[rev-vdW-DF2] the reaction IrF6* → IrF5* + F* on Ir(211) precovered with 7.3 NH per nm², 1.09 nm² cell (remark: the layer rearranges into a higher form than its reference, and a lower one may exist): Ir-F distance in the transition state (breaking bond) = 2.43 Å, magnitude of the transition state's imaginary frequency (rigid slab) = 99 cm-1, net Bader charge on the adsorbate in the transition state = -1.72 e, zero-point correction to the forward barrier = -0.01 eV